Computed values

Crystal & Space group & Case & experiment & Functional & Remark & Formation energy [eV atom⁻¹] \\
\hline
trigonal Hf$_{2}$TiCN$_{2}$ & P3m1 & - & - & SevenNet-0 (machine-learned potential) & - & -1.54 \\
rhombohedral Cd$_{5}$S$_{3}$Se$_{2}$ & R$\bar{3}$m & - & - & MACE-MPA-0 (machine-learned potential) & - & -0.49 \\
tetragonal Sr$_{2}$ZrTiO$_{6}$ & P4mm & - & - & MACE-MPA-0+D3(BJ) (machine-learned potential) & - & -3.40 \\
ZrSiS & P4/nmm & - & - & PET-OMAD-S (machine-learned potential) & - & -1.35 \\
monoclinic lanthanum scandate (LaScO$_{3}$) & C2/m & - & - & PBE & doubtful: it includes the strain energy of another functional's geometry & -3.33 \\
orthorhombic Pb$_{3}$HgSeTe$_{3}$ & Amm2 & - & - & MACE-MPA-0 (machine-learned potential) & - & -0.36 \\
Sr3As4 & Fdd2 & - & - & WC & doubtful: it includes the strain energy of another functional's geometry & -0.97 \\
spinel magnesium indium oxide & Fd$\bar{3}$m & - & - & PBE & - & -1.89 \\
rhombohedral sodium yttrium sulfide (NaYS$_{2}$) & R$\bar{3}$m & - & - & PBEsol & - & -1.89 \\
orthorhombic tungsten ditelluride (WTe$_{2}$) & Pmn2$_{1}$ & - & formation enthalpy -38 kJ/mol (single crystal, 298.15 K, fluorine combustion calorimetry) & PET-MAD-S 1.6 (machine-learned potential) & doubtful: it includes the strain energy of another functional's geometry & -0.09 \\
hexagonal Ta$_{3}$Co$_{3}$Ge$_{2}$Si & P$\bar{6}$2m & - & - & PBEsol & - & -0.49 \\
monoclinic Hf$_{3}$S$_{3}$TeSe$_{2}$ & C2/m & - & - & PET-OMAD-S (machine-learned potential) & doubtful: it includes the strain energy of another functional's geometry & -1.37 \\
monoclinic SnSiO$_{4}$ & Pc & - & - & PBEsol & - & -2.13 \\
trigonal PtNiSi & P3m1 & - & - & PW91 & doubtful: it includes the strain energy of another functional's geometry & -0.53 \\
Sc3AlN4 & C2/m & - & - & PBE & - & -1.64 \\
tetragonal LuOs$_{2}$Si$_{2}$ & I4/mmm & - & - & PBE & doubtful: it includes the strain energy of another functional's geometry & -0.62 \\
trigonal SnSi$_{2}$Ge$_{3}$ & P3m1 & - & - & MACE-MPA-0 (machine-learned potential) & - & 0.08 \\
monoclinic SnGeSi$_{5}$C$_{5}$ & Cm & - & - & PET-OMat-S (machine-learned potential) & - & 0.55 \\
hexagonal TaNbN$_{2}$ & P$\bar{6}$m2 & - & - & LDA & doubtful: it includes the strain energy of another functional's geometry & -1.75 \\
monoclinic SnCN$_{2}$H$_{5}$IBr$_{2}$ & Pm & - & - & PET-MAD-S 1.6 (machine-learned potential) & - & -0.48 \\
Ga2GeTe & R3m & - & - & r2SCAN+D3(BJ) & doubtful: it includes the strain energy of another functional's geometry & -0.19 \\
tetragonal VNbO$_{4}$ & I4$_{1}$md & - & - & r²SCAN & - & -2.82 \\
NaLiBa6N2 & P-6m2 & - & - & PBEsol & - & -0.31 \\
monoclinic Ta$_{2}$Br$_{5}$Cl$_{3}$ & Cm & - & - & optB86b-vdW & doubtful: it includes the strain energy of another functional's geometry & -1.31 \\
CrSiTe3 & R-3 & sheet, 1 layer & - & LDA & doubtful: it includes the strain energy of another functional's geometry & -0.03 \\
berndtite (tin disulfide) & P$\bar{3}$m1 & 2D form, 1L & - & LDA & doubtful: it includes the strain energy of another functional's geometry & -0.46 \\
cubic Nb$_{6}$AlSn & Pm$\bar{3}$ & - & - & r²SCAN & - & -0.22 \\
rhombohedral In$_{2}$AlGaZn$_{2}$O$_{8}$ & R3m & - & - & r²SCAN & - & -2.08 \\
TaVRu2 & P4/mmm & - & - & r²SCAN & - & -0.33 \\
HfZr3Nb2N6 & P-6m2 & - & - & PBEsol & - & -1.67 \\
trigonal TiSn$_{3}$O$_{8}$ & P3m1 & - & - & r²SCAN & doubtful: it includes the strain energy of another functional's geometry & -1.84 \\
cubic vanadium nitride (VN) & F$\bar{4}$3m & - & VN (Fm-3m): formation enthalpy -217.1 kJ/mol (298.15 K) & PBEsol & doubtful: it includes the strain energy of another functional's geometry & -1.00 \\